Computed values

PdNi₃GeSi₃ in Pm; BLYP; DOS within ~0.2 eV of EF 0.335 states/eV per atom
TlGaBi₂ in P4/mmm, +2% biaxial strain in the (001) plane, other dimensions held; optB86b-vdW (remark: doubtful); DOS within ~0.2 eV of EF 0.457 states/eV per atom; ⟨vF⟩ 6.196 10⁵ m/s